When sulfur diffusion along the CSL heterointerface of Ir(111) and N-terminated TaN(0001) in the WC structure (16:13 coincidence cell, rotation angle 13.9°, TaN strained by 2.7% and 2.7%) is calculated with r2SCAN (remark: this method missed its lab check; an idealized interface), the Em of the substitutional S–Ir vacancy pair along [-101] is 2.52 eV, the Em of the substitutional S–Ir vacancy pair along [1-21] is 2.52 eV, the diffusion barrier of the S interstitial or interstitialcy along [-101] is 1.58 eV and the diffusion barrier of the S interstitial or interstitialcy along [1-21] is 1.58 eV.

We ran PBEsol on diffusion of S through the fcc Ir lattice (remark: the same calculation in r2SCAN missed its lab check) and found that its migration energy of the S–vacancy pair on Ir sites is 1.97 eV.